DFT results

Q: What does PW91 give for GeHf3O8 (Cmcm) (remark: doubtful: it includes the strain energy of another functional's geometry)?
A: The energy per atom referenced to the Pmmm atomic arrangement is -4.603 meV atom⁻¹.